First-principles data

Task: estimate the r2SCAN result for Ti₄BiN (Cmcm, No. 63).
Answer: volume 16.6 Å³ per atom

Task: estimate the r2SCAN result for ScNb(PO4)2(SO4) (Cc).
Answer: volume 14.6 Å³ per atom

Task: estimate the r²SCAN+rVV10 result for RbKTe (Pnma, No. 62).
Answer: volume 42.1 Å³ per atom

Q: What does r2SCAN give for TiNi3Pt4 (I4/mmm)?
A: The volume is 13.6 Å³ per atom.